Calculated properties

| crystal | method | remark | result |
|---|---|---|---|
| Ta (110) (Im3̄m) on top of Sr₂Ta₂O₇ (010) (Cmcm) | r2SCAN+rVV10 with HSE06 band edges | this method failed a lab check: a barrier's change between two metals on one substrate | electron Schottky barrier -0.153 eV; hole Schottky barrier 4.51 eV |
| NiSi (001) (Pnma) on top of TiO₂ (100) (P4₂/mnm) | r2SCAN+rVV10 with HSE06 band edges | this method failed a lab check: a barrier's change between two metals on one substrate | electron Schottky barrier 0.479 eV; hole Schottky barrier 2.90 eV |
| Pm-3m ScPd3(111) on R-3 NaBiO3(0001) | r2SCAN+rVV10 with HSE06 band edges | this method failed a lab check: a barrier's change between two metals on one substrate | electron Schottky barrier -0.875 eV; hole Schottky barrier 3.51 eV |
| Cu (110) (Fm3̄m) on top of BN (110) (F4̄3m) | r2SCAN+rVV10 with HSE06 band edges | this method failed a lab check: a barrier's change between two metals on one substrate | electron Schottky barrier 2.70 eV; hole Schottky barrier 3.10 eV |
| monolayer GaSe on MoSi2(110) | r2SCAN+rVV10 with HSE06 band edges | this method failed a lab check: a barrier's change between two contacts, against spectra | electron Schottky barrier 0.595 eV; hole Schottky barrier 2.39 eV |
| Au (110) (Fm3̄m) on top of BaTiO₃ (110) (P4mm), fit 2 | r2SCAN+rVV10 with HSE06 band edges | this method failed a lab check: a barrier's change between two metals on one substrate | electron Schottky barrier 0.504 eV; hole Schottky barrier 2.78 eV |
| Al (110) (Fm3̄m) on top of AgTcO₄ (112) (I4₁/a) | r2SCAN+rVV10 with HSE06 band edges | this method failed a lab check: a barrier's change between two metals on one substrate | electron Schottky barrier 0.183 eV; hole Schottky barrier 2.33 eV |
| NbN (100) (Fm3̄m) on top of CaSO₄ (010) (Cmcm) | r2SCAN+rVV10 with HSE06 band edges | this method failed a lab check: a barrier's change between two metals on one substrate | electron Schottky barrier 2.17 eV; hole Schottky barrier 6.05 eV |
| HoTe (100) (Fm3̄m) on top of Si (100) (Fd3̄m) | r2SCAN+rVV10 with HSE06 band edges | this method failed a lab check: a barrier's change between two metals on one substrate; 4f levels left out | electron Schottky barrier 0.663 eV; hole Schottky barrier 0.453 eV |
| TaN contact on Ga₂AsP (110) | r2SCAN with HSE06 band edges | this method failed a lab check: a barrier's change between two contacts on one III–V crystal; this method failed a lab check: a barrier's change between two nitrides or other such compounds on Si or Ge | electron Schottky barrier 1.20 eV; hole Schottky barrier 0.612 eV |
| a-Si₀.₇Zr₀.₃O₂ gate dielectric on 4H-SiC | r2SCAN with hybrid band edges | a learned potential made the glass; this method failed a lab check: barrier for electrons | conduction band discontinuity (insulator minus the semiconductor) 1.95 eV |
| Ti₂AlC (0001) (P6₃/mmc) on top of BaO (100) (Fm3̄m) | r2SCAN+rVV10 with HSE06 band edges | this method failed a lab check: a barrier's change between two metals on one substrate | electron Schottky barrier -0.125 eV; hole Schottky barrier 3.35 eV |